First-principles data

According to DFT-PBEsol, VWAuPt (space group No. 47) has a formation energy of 0.0 eV per atom.
At the PET-OMat-S+D3(BJ) (machine-learned potential) level, InGaTe₃ (space group No. 36) shows a highest zone-centre vibration of the computed cell of 218.9 cm⁻¹.
According to DFT (LDA), CePtIn3 (space group I4mm) has a magnetic moment of 0.1 μB per atom.
At the DFT-HSE06 level, Si₁₃C (space group No. 119) (in the Ge₁₃C lattice) shows a computed band gap of 0.6 eV.